Calculated properties

## 4H-SiC, P–P complex (P_Si–P_C), most stable geometry for each charge state
HSE06 results
remark: the pair may not be bound; not checked against measurements
lowest principal value of the elastic dipole (positive if it expands the crystal) (charge +2, Fermi level at the valence band top): 7.8 eV
middle principal value of the elastic dipole (positive if it expands the crystal) (charge +2, Fermi level at the valence band top): 16.0 eV
highest principal value of the elastic dipole (positive if it expands the crystal) (charge +2, Fermi level at the valence band top): 16.7 eV

## monoclinic HfO2 (space group P21/c), F on O's site next to interstitial N, in its lowest form at each charge
r2SCAN results
remark: the pair may not be bound; the supercell may bias an open shell's anisotropy; not checked against measurements
lowest principal value of the elastic dipole (positive if it expands the crystal) (charge +3, Fermi level at the valence band top): 1.7 eV
middle principal value of the elastic dipole (positive if it expands the crystal) (charge +3, Fermi level at the valence band top): 11.1 eV
highest principal value of the elastic dipole (positive if it expands the crystal) (charge +3, Fermi level at the valence band top): 15.0 eV

## wurtzite GaN (space group P63mc), As on N's site next to a vacancy of Ga, in its lowest form at each charge
HSE06 results
remark: not checked against measurements
lowest principal value of the elastic dipole (positive if it expands the crystal) (charge -3, Fermi level at the valence band top): 12.3 eV
middle principal value of the elastic dipole (positive if it expands the crystal) (charge -3, Fermi level at the valence band top): 16.2 eV
highest principal value of the elastic dipole (positive if it expands the crystal) (charge -3, Fermi level at the valence band top): 23.6 eV

## alpha-Al2O3 (space group R-3c), Co replacing Al, most stable geometry for each charge state
r2SCAN results
remark: not checked against measurements
lowest principal value of the elastic dipole (positive if it expands the crystal) (charge 0): 0.0 eV
middle principal value of the elastic dipole (positive if it expands the crystal) (charge 0): 0.2 eV
highest principal value of the elastic dipole (positive if it expands the crystal) (charge 0): 0.2 eV

## monoclinic InGaZnO4 (space group P2/m), F replacing O, cation-ordered phase, lowest-total-energy configuration at each defect charge
HSE06 results
remark: not checked against measurements
lowest principal value of the elastic dipole (positive if it expands the crystal) (charge +1, Fermi level at the valence band top): 1.5 eV
middle principal value of the elastic dipole (positive if it expands the crystal) (charge +1, Fermi level at the valence band top): 2.8 eV
highest principal value of the elastic dipole (positive if it expands the crystal) (charge +1, Fermi level at the valence band top): 6.9 eV

## Si, Ni–N complex (Ni_i–N_Si), most stable geometry for each charge state
r2SCAN results
lowest principal value of the elastic dipole (positive if it expands the crystal) (charge +1, Fermi level at the valence band top): -11.9 eV
middle principal value of the elastic dipole (positive if it expands the crystal) (charge +1, Fermi level at the valence band top): -11.4 eV
highest principal value of the elastic dipole (positive if it expands the crystal) (charge +1, Fermi level at the valence band top): 0.6 eV